| Formula | Space group | System | Theory | Computed gap between the highest occupied and lowest unoccupied levels [eV] |
|---|---|---|---|---|
| Hf2S3Se | P3m1 | Cl substituting for S (site 1 of 3), 1 in 12 | MGGAC | 0.000 |
| In8PAs3Sb4 | Pm | neutral As-on-Sb antisite (site 4 of 4), 32-atom cell | r2SCAN meta-GGA | 0.000 |